Simulation summary

[PBEsol] CsK3Cl4 (Pm-3m): transverse elastic wave velocity in the polycrystal = 1.892 km s⁻¹, elastic Debye temperature θ_D = 194.0 K
[PBEsol] collapsed tetragonal Ca122: transverse elastic wave velocity in the polycrystal = 3.259 km s⁻¹, elastic Debye temperature θ_D = 428.5 K [observed: Debye temperature 267 K (single crystal, calorimetric, relaxation calorimetry)]
[PBEsol] wurtzite BP (P63mc): transverse elastic wave velocity in the polycrystal = 7.381 km s⁻¹, elastic Debye temperature θ_D = 1066 K [observed: BP (F-43m): Debye temperature 985 K]
[PET-OMAD-S (machine-learned potential)] B2 TaW: transverse elastic wave velocity in the polycrystal = 1.795 km s⁻¹, elastic Debye temperature θ_D = 236.9 K
[PET-OMAD-S (machine-learned potential)] Cd2SeS (Cm): transverse elastic wave velocity in the polycrystal = 1.712 km s⁻¹, elastic Debye temperature θ_D = 193.1 K
[PBEsol] MgZn3S4 (P-43m): transverse elastic wave velocity in the polycrystal = 2.772 km s⁻¹, elastic Debye temperature θ_D = 340.8 K
[PBEsol] Ba2Mg4Bi3As (Cm): transverse elastic wave velocity in the polycrystal = 2.085 km s⁻¹, elastic Debye temperature θ_D = 217.7 K, hole conductivity effective mass (directional harmonic mean) = 0.130 m_0
[PBEsol] MgZnO2 (P4/mmm): transverse elastic wave velocity in the polycrystal = 4.272 km s⁻¹, elastic Debye temperature θ_D = 666.6 K
[PBEsol] wurtzite ZnO (P63mc), -1% biaxial strain in the (0001) plane: transverse elastic wave velocity in the polycrystal = 2.583 km s⁻¹, elastic Debye temperature θ_D = 382.8 K [observed: unstrained ZnO (P63mc): Debye temperature 416 K; unstrained ZnO (zincite, P63mc): transverse speed of sound 2.95 km/s]
[PBEsol] AlRh (R-3m): transverse elastic wave velocity in the polycrystal = 3.627 km s⁻¹, elastic Debye temperature θ_D = 510.2 K
[PBEsol] Ca3PbSe4 (Pm-3m): transverse elastic wave velocity in the polycrystal = 2.491 km s⁻¹, elastic Debye temperature θ_D = 277.0 K
[PBEsol] zinc-blende CdSe (F-43m): transverse elastic wave velocity in the polycrystal = 1.651 km s⁻¹, elastic Debye temperature θ_D = 181.9 K [observed: CdSe (P63mc): transverse speed of sound 1.54 km/s (single crystal, 300 K, piezoelectrically active shear mode), Debye temperature 181 K]
[PBEsol] LaSn2Pb (P4/mmm): transverse elastic wave velocity in the polycrystal = 1.816 km s⁻¹, elastic Debye temperature θ_D = 199.9 K
[PBEsol] AlBPSb (P3m1), +0.8% uniaxial strain along [0001]: transverse elastic wave velocity in the polycrystal = 3.791 km s⁻¹, elastic Debye temperature θ_D = 465.2 K
[PBEsol] Zn4Se3O (P-43m): transverse elastic wave velocity in the polycrystal = 2.290 km s⁻¹, elastic Debye temperature θ_D = 285.0 K
[PET-OMAD-S (machine-learned potential)] Y4PS3 (Pm-3m): transverse elastic wave velocity in the polycrystal = 3.082 km s⁻¹, elastic Debye temperature θ_D = 372.3 K